First-principles data

crystal, case, functional, remark, result
fluorinated monoclinic HfO2(-111) at a coverage of 18.3 F nm⁻², "one impact of a neutral 35 eV Ar atom, incident along the normal, aimed at a point 0.1 Å from the middle of the widest gap between the top atoms, on a line that passes 1.73 Å from F 1.0 Å above the top and 1.85 Å from F 0.3 Å above the top, slab at 0 K", r2SCAN+rVV10 on r2SCAN geometries, "not checked against measurements; one trajectory, not a mean; too near zero to tell its sign", "net impact-induced energy change after slab relaxation, counting departed species at rest and taking the unimpacted slab plus free projectile as zero 0.06 eV"
F-passivated 2×1 Si(100) surface with each dimer atom capped by a single F, "one impact of a neutral 25 eV Ar atom, incident along the normal, on a line that passes 1.31 Å from Si 2.5 Å below the top and 0.63 Å from Si 3.9 Å below the top, slab at 0 K", PBEsol on r2SCAN geometries, "not checked against measurements; one trajectory, not a mean", "lasting energy change (of the relaxed slab holding the Ar and whatever left it, at rest, over the untouched slab and the free projectile) 4.62 eV"